DFT results

1. Y2H5Cl in R3m: r2SCAN+D4 ΔE_f -1.05 eV/atom
2. sodium orthovanadate in Pmn2_1: r²SCAN density ρ 2.61 g/cm^3, E_compound − E_competing phases -82 meV atom⁻¹, atomization energy per atom 4.75 eV/atom [experimental value: Na3VO4 (cubic): density 2.722 g/cm³]